Compound & Space group & Case & Theory & Result \\
\hline
HfNbCrN3 & P3m1 & +1% uniaxial strain along [0001] & GGA-PBEsol & a 3.084 Å; cell length c 7.392 Å; density 9.966 g/cm³; average nearest-neighbor distance 2.139 Å; shortest N–neighbor distance in the first coordination shell 2.057 Å; distance from N to its farthest first-shell neighbor 2.222 Å \\
Zn2NF & P-4m2 & P = 5 GPa & GGA-PBEsol & a 3.115 Å; density 5.226 g/cm³; average Zn-site bond length (2 nearest neighbors) 1.890 Å \\
TaWMo2Si8 & I-4m2 & +2% biaxial strain in the (001) plane & GGA-PBE & a 4.668 Å; cell length c 15.81 Å; density 7.534 g/cm³; average nearest-neighbor distance 2.623 Å; shortest Mo–neighbor distance in the first coordination shell 2.631 Å; distance from Mo to its farthest first-shell neighbor 2.682 Å \\
BaSr2Ti3O9 & P4/mmm & uniaxial strain ε = +1.5% along [110] & GGA-PBEsol & a 3.945 Å; cell length c 11.72 Å; density 5.464 g/cm³; average nearest-neighbor distance 2.116 Å; shortest Ba–neighbor distance in the first coordination shell 2.764 Å; distance from Ba to its farthest first-shell neighbor 2.825 Å \\